First-principles data

WSTe [#160], +1% biaxial strain in the (0001) plane; rVV10; min. optical phonon freq. at Γ (imag. as negative): 20.12 cm^-1
TiPt5P [P4/mmm], +0.75% shear strain between [110] and [001]; hybrid DFT (HSE06); min. optical phonon freq. at Γ (imag. as negative): 71.17 cm^-1
white tin (Sn), -1% biaxial strain in the (110) plane; DFT (r2SCAN); min. optical phonon freq. at Γ (imag. as negative): 48.10 cm^-1; electron-phonon coupling constant λ: 0.738; mean free path l_e of conduction electrons at 300 K: 9.279 nm; vs measured: unstrained Sn (I41/amd): electron–phonon coupling constant 0.6 (by McMillan's formula)
PtAlSn [#216]; hybrid DFT (HSE06); min. optical phonon freq. at Γ (imag. as negative): 167.0 cm^-1
LaAgZnGa2 [#119]; DFT (r2SCAN); min. optical phonon freq. at Γ (imag. as negative): 56.83 cm^-1
KGaSnSeS3 [#1], on the lattice of KGaGeSeS3; hybrid DFT (HSE06); min. optical phonon freq. at Γ (imag. as negative): 59.26 cm^-1
chalcostibite CuSbS2; hybrid DFT (HSE06); min. optical phonon freq. at Γ (imag. as negative): 33.89 cm^-1
MnGa [#198]; DFT (r2SCAN); min. optical phonon freq. at Γ (imag. as negative): 58.37 cm^-1